Calculated properties

| crystal | case | method | remark | initial-state contribution to the oxygen 1s chemical shift from oxygen with 2 bonded hydrogen neighbours in H2O vapour [eV] |
|---|---|---|---|---|
| hydroxyl-terminated hexagonal La2O3(0001) with a surface OH density of 10.0 nm⁻² | O atom (in C4H13N2OZr; bonded to H and Zr; accepting an H bond from O) of the adsorbed product of the step O-Zr(NMe2)3* + H2O → O-Zr(NMe2)2(OH)* + HNMe2 (earlier: Zr(NMe2)4 binds at O-H and loses NMe2 as HNMe2), surface coverage 0.83 nm⁻² | r²SCAN ΔSCF on r²SCAN+rVV10 geometries | not checked against measurements; one of several forms of this termination; the surface is metastable, as it has a lower form; the product may have lower forms | -2.57 |